Computed values

r2SCAN ΔSCF on r2SCAN+rVV10 geometries predicts that a Ti atom (in Cl3Ti; bonded to 3 Cl, and to 2 N of the surface) of the adsorbed product of the step TiCl4 → TiCl3* + Cl* on bare (10-10) face of AlN (at a coverage of 1.08/nm²) (remark: not checked against measurements; the product may have lower forms; less sure, as electrons probably drifted into a level that the hole pulls down; less sure for a transition metal in a compound) has a core-level Ti 2p3/2 binding-energy shift (relative to Ti bonded to 4 Cl in gaseous TiCl4) of -3.27 eV and a final-state (screening) part of the Ti 2p3/2 shift (relative to Ti bonded to 4 Cl in gaseous TiCl4) of -1.73 eV.
r2SCAN ΔSCF on r2SCAN+rVV10 geometries predicts that a surface Ti atom (bonded to 5 N, and to Ga of the adsorbate; 0.1 Å below the adsorbate-free surface's top heavy atom) beside the adsorbed product of the step GaEt3 → GaEt2* + Et* on bare (100) face of TiN (at a coverage of 0.86/nm²) (remark: its lab check passed, but had no case like this; the product may have lower forms) has a core-level Ti 2p3/2 binding-energy shift (relative to the substrate's own line) of -0.10 eV, an initial-state part of the Ti 2p3/2 shift (relative to the substrate's own line) of -0.25 eV and a final-state (screening) part of the Ti 2p3/2 shift (relative to the substrate's own line) of 0.15 eV.
HSE06 ΔSCF on r2SCAN+rVV10 geometries predicts that a surface Ti atom (bonded to 4 O, and to S of the adsorbate; 1.5 Å below the adsorbate-free surface's top heavy atom) beside the adsorbed product of the step OH* + H2S → SH* + H2O on hydroxylated anatase TiO2(001) slab with 4.7 terminally bound OH per nm² of surface (at a coverage of 0.78/nm²) (remark: its lab check passed, but had no case like this; the real surface's full reconstruction is left out; the product may have lower forms; less sure for a transition metal in a compound) has a core-level Ti 2p3/2 binding-energy shift (relative to the substrate's own line) of -0.68 eV.
PBEsol ΔSCF on r2SCAN+rVV10 geometries gives a surface Ti atom (bonded to 7 Si, and to N of the adsorbate; 0.2 Å above the adsorbate-free surface's top heavy atom) beside reacted HfCp(NMe2)3 (split into C6H18HfN3 (on Si and Ti) and C5H5 (on Ti)) on clean C54-TiSi2(001) slab (at a coverage of 0.64/nm²) (remark: its lab check passed, but had no case like this; the thin slab distorts; the surface is metastable, as it has a lower form; other products may be lower) a core-level Ti 2p3/2 binding-energy shift (relative to the substrate's own line) of 0.64 eV.